Simulation summary

ωB97X-D3(BJ) gives gaseous EtCOOH (name: propionic acid) a ZPE correction of 2.485 eV.
ωB97X-D3(BJ) predicts that gaseous WOBr4⁺ (doublet, rearranged, cation of: tetrabromooxotungsten) has a ZPE correction of 0.200 eV, a harmonic wavenumber of the lowest-frequency vibration of 34 cm⁻¹ and a maximum harmonic vibrational wavenumber of 1137 cm⁻¹.
ωB97X-D3(BJ) predicts that gaseous SiCl3(NSi2H6) (name: trichloro(disilylamino)silane) has a ZPE correction of 1.763 eV.
ωB97X-D3(BJ) predicts that gaseous MoCl⁺ (quintet, cation of: molybdenum monochloride) has a ZPE correction of 0.029 eV and a harmonic vibrational frequency of 466 cm⁻¹.
ωB97X-D3(BJ) predicts that gaseous ZnMeBr⁻ (doublet, anion of: bromo(methyl)zinc) has a ZPE correction of 0.944 eV, a harmonic wavenumber of the lowest-frequency vibration of 33 cm⁻¹ and a maximum harmonic vibrational wavenumber of 3111 cm⁻¹.
ωB97X-D3(BJ) gives gaseous MoF2(OH)⁺ (triplet, cation of: difluoro(hydroxo)molybdenum) a ZPE correction of 0.462 eV, a harmonic wavenumber of the lowest-frequency vibration of 98 cm⁻¹ and a maximum harmonic vibrational wavenumber of 3756 cm⁻¹.
ωB97X-D3(BJ) gives gaseous SeO2(OH)⁺ (singlet, cation of: hydroxodioxoselenium) a ZPE correction of 0.564 eV, a harmonic wavenumber of the lowest-frequency vibration of 246 cm⁻¹ and a maximum harmonic vibrational wavenumber of 3617 cm⁻¹.
ωB97X-D3(BJ) gives gaseous SnFBr⁻ (doublet, anion of: bromofluorotin) a ZPE correction of 0.050 eV.
ωB97X-D3(BJ) gives gaseous Cu(OH)(dmap) (name: (1-dimethylamino-2-propoxo)(hydroxo)copper) a ZPE correction of 5.091 eV.
ωB97X-D3(BJ) gives gaseous LaHEt2 (name: diethylhydridolanthanum) a ZPE correction of 3.511 eV.
ωB97X-D3(BJ) predicts that gaseous TeO2Cl⁻ (singlet, anion of: chlorodioxotellurium) has a ZPE correction of 0.167 eV.
ωB97X-D3(BJ) gives gaseous Ru(OAc)3 (name: tris(acetato)ruthenium) a ZPE correction of 4.279 eV.